First-principles data

compound & symmetry & system & functional & remark & result \\
\hline
an extra Cl atom in amorphous Ta2N & - & mean over cells, no tunneling & RPBE + harmonic transition-state theory on rescaled r²SCAN geometries and vibrations & not checked against measurements; the glass itself settled at a site, which makes this unsure; a saddle's energy may be too low, if the glass itself settled; a most stable site has a host atom moved to another place, and a lower one may have been missed; an unconverged hop may be higher; a cell of the glass isn't fully settled; for H in metallic glasses such barriers are mostly above the measured ones; a learned potential made the glass; may be off by several orders of magnitude & log10 of the diffusivity in m²/s (25 °C) -66.0; log10 of the diffusivity in m²/s (100 °C) -54.1; log10 of the diffusivity in m²/s (400 °C) -33.2 \\
amorphous Al$_{2}$O$_{3}$ film surface with an areal OH density of 7.2/nm² & - & reaction O-H* + MoCl5 → O-MoCl4* + HCl at a full inhibitor layer of butanoic acid (bound by nPrCOOH + OH* → C4H7O2* + H2O; 4.5 per nm²), 1.11 nm² cell & optB88-vdW//r²SCAN+rVV10 & not checked against measurements; from a constrained structure, not a true saddle; one patch of a glass that a learned potential made; the slab has a lower form & transition-state energy (relative to the separated reactants) 3.20 eV; activation barrier (from the adsorbed state) 3.95 eV; shift of the transition-state energy by the inhibitor (inhibited less uninhibited surface, each at its best site) 4.43 eV \\
the aqueous half-reaction [CrO2F4]²⁻ + 3 H⁺ + 3 e⁻ ⇌ [CrF4(OH)(H2O)]²⁻ & - & - & LC-ωPBE-D3(BJ)/SMD//B3LYP-D4 with no outer waters & the same calculation in ωB97M-V/SMD missed its lab check; the method's mean absolute error on like measurements is 0.44 V & standard reduction potential vs SHE 1.83 V \\
gas-phase reaction AsEtCl2 → AsCl2 + Et & - & - & CCSD(T)//PBE0-D3(BJ) & - & bond dissociation enthalpy at 298 K 257.8 kJ/mol \\
CuCl(110) & - & top Cu atom (originally bonded to 3 Cl) carrying 1 CH3COO (the surface has 1 Cl fewer), 1.60 nm² cell & r²SCAN+rVV10 & the whole slab distorted, so it may not be the real surface & Bader charge of the Cu atom 0.65 e; total Bader charge of the ligands -0.67 e; outward displacement of the Cu atom -0.21 Å; length of the Cu atom's shortest bond to the surface 2.22 Å; number of the Cu atom's remaining bonds to the surface 2 \\
gas-phase oxidative addition of SiH$_{2}$Cl$_{2}$ to RhH(CO)$_{3}$ to form RhH(SiH$_{2}$Cl)Cl(CO)$_{3}$ & - & - & ωB97X-D3(BJ) & - & activation entropy at 298 K and 1 bar (from separated reactants, singlet path) -178.1 J/(mol K); zero-point contribution to the activation enthalpy (from separated reactants, singlet path) 5.0 kJ/mol \\
Ge(100)(2×1)-Cl, one Cl atop each dimer atom & - & etch step (*Ge)2(*GeCl)GeCl + HCl(g) → (*Ge)2GeCl2 + *GeHCl (HCl breaking the Ge-Ge dimer bond), 1.28 nm² cell & r²SCAN+rVV10 & - & length of the new Ge-Cl bond in the product 2.16 Å; length of the new Ge-H bond in the product 1.55 Å \\
clean TiSi$_{2}$(001) with the C54 structure & - & full inhibitor layer of 3-hexyne (bound by hexyne → C6H9* + H*), 1.57 nm² cell, 2.6 molecules per nm² & r²SCAN+rVV10 & the slab has a lower form & mean length of the C-Ti bonds to the surface 2.41 Å; mean length of the C-Si bonds to the surface 1.98 Å; mean Bader charge of a molecule's largest adsorbed fragment -2.02 e; change in the cell's dipole moment from the uninhibited surface (positive if its positive end points outward) 0.63 e Å \\
Zr(NMe2)4 adsorbed on amorphous InGaZnO4 with 6.9 OH per nm² & - & coverage 0.86 per nm², intact & RPBE-D3//r²SCAN+rVV10 & not checked against measurements; one small patch, and a learned potential made the glass; the surface is metastable, as it has a lower form; at best metastable, as a reacted form is lower in r2SCAN+rVV10 & adsorption energy (negative if bound) -2.46 eV \\
cleavage of the Ge–Ge bond in Ge(GeH$_{3}$)$_{2}$(OH)-GeH$_{3}$ (Ge cluster model) by F⁻ in aqueous solution & - & 3 further explicit waters, etchant at 1 mol/L, direct path with no adduct & ωB97M-V/SMD//B3LYP-D4 & this method missed its lab check & Gibbs energy of the reactant complex relative to the separated reactants (25 °C) 27.3 kJ/mol; Gibbs energy of the intermediate relative to the separated reactants (with the bond broken and a new group on the center, 25 °C) 107.6 kJ/mol; Gibbs energy of the second transition state relative to the separated reactants (H transfer, 25 °C) 129.8 kJ/mol; Gibbs energy of the product complex relative to the separated reactants (25 °C) 56.1 kJ/mol \\
WC (tungsten carbide) & P$\bar{6}$m2 & random substitution of tungsten by silicon, 5.9 per 100 lattice sites, or 12% of the W sites & PBEsol & some light atoms bonded to each other & root-mean-square displacement of the atoms from their lattice sites 0.09 Å; largest principal strain against the perfect crystal at equal volume (in any cell, uncertain by up to 2 points) 0.5 % \\
OH/NH-covered β-Si$_{3}$N$_{4}$(0001), with 6.0 OH nm⁻² and 6.0 NH nm⁻² & - & reaction O-[C3H9Si]* + Hf(NMe2)4 → O-Hf(NMe2)3* + [C3H9Si]NMe2 (Hf(NMe2)4 = tetrakis(dimethylamido)hafnium) at a full inhibitor layer of (dimethylamino)trimethylsilane (bound by SiMe3(NMe2) + H* → SiC3H9* + C2H7N; 2.0 per nm²), less one molecule per cell,, 1.50 nm² cell, gas at 10 Pa & transition-state theory on r²SCAN+rVV10 & not checked against measurements; an unconfirmed saddle; the slab has a lower form; with estimated vibrations & log10 of the prefactor of the reaction from the adsorbed state in s⁻¹ (250 °C) 13.1; log10 of the rate constant of the reaction from the adsorbed state in s⁻¹ (250 °C) -11.9 \\
the intermediate in the aqueous cleavage of the Ga-O bond of GaF2(H2O)-OGa(OH)2(H2O) (a cluster model of Ga2O3) by F⁻ & - & 3 further explicit waters, etchant at 1 mol/L, a path on which the metal first binds the new group; at this point: with the bond whole and a new group other than water on the metal & B3LYP-D4/C-PCM & - & Ga-O distance (bond to the leaving group) 1.911 Å \\
am-In$_{2}$O$_{3}$ & - & O atom (bonded to 5 In; to 4 In without the defect; 3.98 Å from the defect) at interstitial H (charge +1; as a hydroxyl; nearest metals In at 2.6 Å, In at 2.6 Å, In at 2.9 Å, In at 3.0 Å and In at 3.2 Å) & r2SCAN & such values missed their lab check; a learned potential made the glass & quadrupole coupling C_Q of ¹⁷O -1.95 MHz; field-gradient asymmetry η 0.81 \\
fully Si–OH terminated 4H-SiC(0001) (one OH per top Si) after F replaces 3.1 × 10¹⁴ OH per cm² & - & removal of one surface atom as SiF(g), 0.98 nm² cell & HSE06//r²SCAN+rVV10 & not checked against measurements; an upper bound; on the hexagonally stacked one of this polytype's two terraces; the starting surface has a lower form & removal energy (at the easiest site found, with any ligands taken from the surface) 9.53 eV \\
interstitial molecular H$_{2}$ in amorphous indium zinc oxide (In:Zn = 2:1) & - & mean over sites beside voids, Fermi level at the conduction band minimum, against H2 gas & HSE06 & a learned potential made the glass; not checked against measurements & formation energy (charge 0, where H2 splits as it settles) -0.20 eV; formation energy (charge 0, where H2 stays whole) 0.36 eV \\
amorphous InGaZnO_x (In/Ga/Zn molar ratio 2/1/3) & - & O atom (bonded to 1 In, 1 Ga and 2 Zn; 2.95 Å from the defect) at interstitial H (charge -1; as a hydroxyl; nearest metals Zn at 2.3 Å, Zn at 2.4 Å, Zn at 2.5 Å, In at 2.5 Å and Zn at 2.7 Å) & LAK on r²SCAN geometries & such values missed their lab check; a learned potential made the glass; it may ionize in a larger cell; metals trap two of the electrons, and in HSE06 such forms are almost never as stable as charge +1; includes a lasting rearrangement of the glass & quadrupole coupling C_Q of ¹⁷O -1.81 MHz \\
the gas-phase dissociative electron attachment e⁻ + Al(O)Me → AlO + CH3⁻ & - & - & PBE0-D3(BJ)//ωB97X-D3(BJ) & not checked against measurements & thermochemical threshold energy at 0 K 3.08 eV \\
Ba/Ta co-substituted Pca2₁ Hf$_{0.5}$Zr$_{0.5}$O$_{2}$ (Ba on 6.25% of cation sites, Ta on 12.5% of cation sites) & - & stress-free, one quasi-random Hf13Zr13Ta4Ba2O64 cell, single domain, axis 1 the long one and 3 along the polarization as counted from fluorite & PBEsol & not checked against measurements & piezoelectric constant d33 -2.1 pm/V; piezoelectric constant d31 -4.7 pm/V; piezoelectric constant d32 -3.9 pm/V; piezoelectric constant d15 -4.0 pm/V; piezoelectric constant d24 7.6 pm/V; piezoelectric constant d33,f of a clamped film (along c) -4.78 pm/V \\
amorphous InGaZnO_x (In/Ga/Zn molar ratio 2/2/1) & - & O atom (bonded to 1 In and 2 Ga at 1.86 to 2.20 Å), defect-free, quenched sample 2 & HSE06 on r²SCAN geometries & such values missed their lab check; a learned potential made the glass; the sign means little, as η is near 1 & quadrupole coupling C_Q of ¹⁷O 2.44 MHz \\
hydroxylated β-Ga$_{2}$O$_{3}$(010) surface (5.8 terminal OH nm⁻², 5.8 bridging OH nm⁻²) & - & reaction O-H* + MgCp2 → O-Mg(C5H5)* + CpH (first ligand exchange), 1.37 nm² cell & r²SCAN+rVV10 & - & Bader charge of the reacting H atom at the transition state 0.45 e; Bader charge of the reacting Mg atom at the transition state 1.75 e \\
tetragonal (P42/nmc) phase of Hf$_{0.5}$Zr$_{0.5}$O$_{2}$ doped with Y on 6.25% of cation sites, with 1.56% of the O sites vacant for charge compensation & - & clamped to the polar phase's (111) plane at -2% biaxial strain, in its own lowest orientation, one quasi-random Hf15Zr15Y2O63 cell & HSE06 on r²SCAN+rVV10 geometries & not checked against measurements; the tetragonal cell is distorted, and is tetragonal only on average & highest filled level relative to the polar Pca21 film's (aligned at the anions) -0.10 eV; lowest empty level relative to the polar Pca21 film's (aligned at the anions) 0.84 eV \\
intermetallic PtAl & P2$_{1}$3 & substrate-free layer, 1.72 nm thick, parallel to the (110) plane, 30 atomic layers, both faces Al-terminated and cut 0.65 Å above the next Al/Pt layer, 300 K, current along [001] & r2SCAN & not checked against measurements & ballistic conductance per width 7.16 G₀/nm; ballistic conductance per cross-sectional area 0.322 ×10¹⁵ S/m²; ratio to the bulk's ballistic conductance per area 1.59; ratio to the bulk's conductivity (at the same constant relaxation time) 1.08 \\
decomposition of chemisorbed or physisorbed SiClF to surface-bound SiF and Cl on Co/Si-terminated CoSi(100) & - & - & r²SCAN+rVV10//rev-vdW-DF2 & the same calculation in rev-vdW-DF2 missed its lab check; the saddle has no imaginary mode on a rigid slab; the slab's lower magnetic state isn't used & activation barrier from the adsorbed reactant 0.39 eV \\
cubic diamond (C) & - & defect pair of the vacancy and germanium on a lattice site (Va$_{C}$–Ge$_{C}$), in its lowest form at each charge & HSE06 & - & lowest principal value of the elastic dipole (positive if it expands the crystal) (charge 0) -13.5 eV; middle principal value of the elastic dipole (positive if it expands the crystal) (charge 0) 29.7 eV; highest principal value of the elastic dipole (positive if it expands the crystal) (charge 0) 29.7 eV \\
amorphous In-Ga oxide (In:Ga = 1:5) & - & O atom (bonded to 3 Ga at 1.81 to 1.95 Å), defect-free, quenched sample 2 & LAK on r²SCAN geometries & such values missed their lab check; a learned potential made the glass & quadrupole coupling C_Q of ¹⁷O 5.82 MHz \\
(101) surface of α-cristobalite SiO$_{2}$ with a single-silanol density of 4.9 nm⁻² & - & surface O atom (bonded to Si, and to Si of the adsorbate; 0.4 Å below the adsorbate-free surface's top heavy atom) beside the adsorbed product of the step O-SiCl3* + H2O → O-SiCl2(OH)* + HCl (earlier: SiCl4 binds at O-H and loses Cl as HCl), coverage 0.61 per nm² & HSE06 ΔSCF on r²SCAN+rVV10 geometries & its lab check passed, but had no case like this; the product may have lower forms & core-level O 1s binding energy (from the vacuum level of the adsorbate-free surface, calibrated to one measured line) 538.14 eV; core-level O 1s binding-energy shift (relative to the substrate's own line) 0.19 eV \\
aqueous equilibrium [Cu(C2H5O7P2)(H2O)4]⁻ ⇌ [Cu(C2H5O7P2)(OH)(H2O)2]²⁻ + H2O + H⁺ & - & ligand, in any protonation state: 1-hydroxyethane-1,1-diphosphonate & ωB97M-V/SMD//B3LYP-D4 with 12 explicit outer waters & this method missed its lab check; the method's mean absolute error on like measurements is 1.6 log units & pKa at 25 °C 7.3; standard Gibbs energy of reaction at 25 °C 41.7 kJ/mol \\
the reaction (CH3)3CN* → CH3C(CH2)(CH3)N* + H* on Si-terminated Mo3Si(110) & - & - & harmonic transition-state theory on RPBE//rev-vdW-DF2 & - & log10 of the forward rate constant in s⁻¹ (200 °C) -1.8; log10 of the forward rate constant in s⁻¹ (300 °C) 0.7; log10 of the forward rate constant in s⁻¹ (400 °C) 2.4; log10 of the backward rate constant in s⁻¹ (300 °C, per site at unit coverages) 4.6 \\
surface reaction AlH(CH$_{3}$)F* → AlH(CH$_{3}$)* + F* on the Al-terminated γ-TiAl(110) surface & - & - & harmonic transition-state theory on RPBE//rev-vdW-DF2 & - & log10 of the forward rate constant in s⁻¹ (200 °C) 8.6; log10 of the forward rate constant in s⁻¹ (300 °C) 9.4; log10 of the forward rate constant in s⁻¹ (400 °C) 9.9; log10 of the backward rate constant in s⁻¹ (300 °C, per site at unit coverages) 12.0; log10 of the reaction probability per collision from the gas (300 °C) 0.0 \\
nitrided SiO2 on Si(110) & - & Si atom (bonded to 1 O at 1.62 Å, 1 N at 1.75 Å and 2 Si at 2.30 to 2.38 Å; 1.8 Å from the defect's centre; 0.8 Å into the Si from the interface) at an N dangling bond (backed by two Si) (charge 0; spin moment 1 μB; 0.2 Å into the Si from the interface) in a stack & PBEsol ΔSCF on HSE06 geometries & atoms' shifts narrowly missed their lab check; one small model of the interface; the defect has rebonded away from its first site; the frozen core made Si's shifts 12% too large in test molecules & initial-state part of the Si 2p shift (relative to the mean line inside the Si without the defect) 0.60 eV; final-state (screening) part of the Si 2p shift (relative to the mean line inside the Si without the defect) 0.58 eV \\
Si dangling bond (backed by two O and one Si) with added F near the interface of SiO2 on Si0.75Ge0.25(110) strained to Si & - & 1.4 Å into the amorphous SiO2 from interface 1 & HISS & one site in one model; the site was built around H, so may be tight; a lower structure may be missing; not checked against measurements & binding energy (positive if bound) relative to a free F atom (charge 0 before and after) 6.68 eV; binding energy (positive if bound) relative to a free F atom (Fermi level at the VBM of Si0.75Ge0.25) 6.20 eV; binding energy (positive if bound) relative to a free F atom (Fermi level at mid-gap of Si0.75Ge0.25) 6.68 eV; binding energy (positive if bound) relative to a free F atom (Fermi level at the CBM of Si0.75Ge0.25) 6.68 eV \\